Calculated properties

* aqueous conversion of [Cu(C9H6NO)(H2O)4]⁺ (octahedral, doublet, ligand bound by 1 phenolic O and 1 ring N) to [Cu(C9H6NO)(H2O)3]⁺ (square pyramidal, doublet, ligand bound by 1 phenolic O and 1 ring N), balanced by liquid water; ligand, in any protonation state: 8-hydroxyquinolinate: ωB97M-V/SMD//B3LYP-D4 with no outer waters (remark: not checked against measurements) standard Gibbs energy change at 25 °C -1.0 kJ/mol
* N on C's site with added H near the interface of nitrided SiO2 on the polar faces of 4H-SiC, interface 1 of nitrided SiO₂ on Si-face 4H-SiC (0001), 6.4 Å into the 4H-SiC: DFT (r2SCAN) (remark: one site in one model; its depth differs with its charge; the same calculation in HSE06 missed its lab check) transition level above valence band of 4H-SiC (+2/0) 0.77 eV
* reaction CH₃COOH + SiF₃(OSiH₃) → SiF₃(OC(O)(CH₃)) + SiH₃(OH) in aqueous solution, un-ionized molecules at 1 M in pure water, without explicit solvation: ωB97M-V/SMD//B3LYP-D4 (remark: checked against only a few measurements) Gibbs energy of reaction at 25 °C 41.3 kJ/mol, electronic energy of reaction 41.4 kJ/mol
* Ru solute at the Σ9(114)[1-10] STGB in fcc Rh, solute on the most highly compressed Rh site, 1.23 nm² of boundary per solute atom: DFT (r2SCAN) (remark: this method missed its lab check) segregation energy from a substitutional site in bulk Rh (negative if bound) 0.01 eV
* step SiH₄* + I* → SiH₃* + HI* on tetragonal MoSi₂(110) terminated by Mo/Si: optB88-vdW//rev-vdW-DF2 (remark: the same calculation in rev-vdW-DF2 missed its lab check) activation barrier from the separately adsorbed reactants 1.58 eV
* wet-etch step in which aqueous H₃O⁺ breaks the Si-Cl bond of Si(SiH₃)₃-Cl (a model cluster for silicon previously etched with a halogen) by acid hydrolysis, reactants plus 6 explicit H2O, etchant conc. 1 M, direct non-adduct route: ωB97M-V/C-PCM//B3LYP-D4 (remark: this method missed its lab check; probably too high, as the hydronium must stay beside the bond) Gibbs energy of the reactant complex relative to the separated reactants (25 °C) 39.7 kJ/mol, Gibbs energy of the transition state relative to the separated reactants (Si-O forms, Si-Cl breaks and H transfer, 25 °C) 60.5 kJ/mol, Gibbs energy of the product complex relative to the separated reactants (25 °C) 40.9 kJ/mol
* MoCo2B4 (space group Immm): r2SCAN with spin–orbit coupling + Boltzmann transport (remark: the same calculation in r2SCAN missed its lab check) phonon-limited resistivity at 673 K (along a) 29.8 μΩ cm, phonon-limited resistivity at 673 K (along b) 25.5 μΩ cm, phonon-limited resistivity at 673 K (along c) 41.6 μΩ cm, phonon-limited resistivity at 673 K (averaged over directions) 31.0 μΩ cm
* antipolar o-Hf₀.₅Zr₀.₅O₂ (Pbca), epitaxially strained to the (011) plane of the polar phase at +2% biaxial strain, in its own lowest-energy orientation, single Hf₁₆Zr₁₆O₆₄ SQS: DFT (r2SCAN) (remark: not checked against measurements) calculated band gap 4.40 eV
* non-polar orthorhombic HfO₂ (space group Pbcn) co-doped with 3.12 cat.% Ba and 6.25 cat.% Ta, fully relaxed, single Hf₂₉Ta₂BaO₆₄ SQS: r2SCAN+rVV10 mean Bader charge of Ta 3.05 e, mean Bader charge of Hf 2.73 e, mean Bader charge of Ba 1.56 e, mean Bader charge of O -1.36 e
* amorphous In-Ga-Zn oxide (In:Ga:Zn = 2:1:3), O atom (bonded to 1 In, 1 Ga and 1 Zn; 3.45 Å from the defect) at an O vacancy holding one H (charge -1; as H on metal; the missing O was bonded to 2 In, 1 Ga and 1 Zn; nearest metals In at 1.8 Å, In at 2.2 Å, Ga at 2.4 Å, Zn at 2.8 Å and Zn at 3.4 Å): HSE06 on r2SCAN geometries (remark: such values missed their lab check; a learned potential made the glass; it may ionize in a larger cell; metals trap two of the electrons, and in HSE06 such forms are almost never as stable as charge +1; includes a lasting rearrangement of the glass) quadrupole coupling C_Q of ¹⁷O 5.52 MHz
* wurtzite CdS (P63mc) with Br on 6.25% of the S sites (1.2×10²¹ cm⁻³), periodic array of neutral dopants, at the undoped r2SCAN+rVV10 lattice, no spin-orbit coupling: TASK on r2SCAN geometries (remark: not checked against measurements) number of free electrons per dopant 1
* dried a-SiO₂ with strained, exposed Si atoms and 1.4 free OH groups per nm², C atom (bonded to 2 H and 2 C) of intact adsorbed (3-aminopropyl)triethoxysilane, coverage 0.69 × 10¹⁴ cm⁻²: HSE06 ΔSCF on r2SCAN+rVV10 geometries (remark: its lab check passed, but had no case like this; one small patch, and a learned potential made the glass; the surface is metastable, as it has a lower form) core-level C 1s binding energy (from the vacuum level of the adsorbate-free surface, calibrated to one measured line) 291.09 eV